- KLa4Ti3NbO15 [P-3]: r²SCAN volume 12.4 A^3/atom
- TlCNO [Ima2]: r²SCAN+rVV10 volume 17.1 A^3/atom